Computed values

a-InGaZnO4 at a low density of 4.75 g/cm³, O atom (neighbours Zn at 1.84 Å (which has 4 O), Ga at 1.92 Å (4 O), In at 2.08 Å (5 O); 3.6 Å from the defect) at interstitial H (charge -1; as H on metal; nearest metals Ga at 1.7 Å, In at 2.0 Å, In at 2.4 Å, In at 3.2 Å and Ga at 3.4 Å) by r2SCAN (remark: such values missed their lab check; a learned potential made the glass; usually not the lowest form at this charge) -> NQCC C_Q for ¹⁷O 3.63 MHz, EFG asymmetry parameter η 0.15
SiO2 on Si(001) under 1.5% biaxial tension, mean line of the regular Si atoms inside the amorphous SiO2 in a stack by r²SCAN ΔSCF on HSE06 geometries (remark: one small model of the interface; includes this model's interface dipole) -> Si 2p core-electron binding energy (CEBE) from the Si VBM, with one-line calibration to experiment 103.74 eV
CsCl-type IrAl(110) with an ordered adlayer of one O atom per primitive surface cell, primitive surface cell by PBEsol + SOC + Boltzmann transport (remark: the same calculation in r2SCAN missed its lab check on pure metals; the layer's order was imposed; the layer has no moiré or disorder to scatter from) -> non-specularity 1 − p of electron scattering (0 if specular) 0.278, surface-scattering contribution to the resistivity–thickness product per surface, thick-film limit, averaged over current directions 12.08 μΩ cm nm, thickness-normalized surface resistivity contribution, Δρ·t per surface, thick film, [001] current direction 1.18 μΩ cm nm, thickness-normalized surface resistivity contribution, Δρ·t per surface, thick film, [1-10] current direction 23.40 μΩ cm nm
isolated neutral As–Os atom pair, lowest-energy state found, zero impact parameter, as a function of c.m. collision energy by scalar-relativistic MP2 (remark: not checked against measurements; lacks spin-orbit coupling, which matters here) -> internuclear separation at closest approach for E = 1 eV 1.755 Å, internuclear separation at closest approach for E = 3 eV 1.692 Å, internuclear separation at closest approach for E = 10 eV 1.561 Å, internuclear separation at closest approach for E = 30 eV 1.387 Å, internuclear separation at closest approach for E = 100 eV 1.141 Å, internuclear separation at closest approach for E = 300 eV 0.907 Å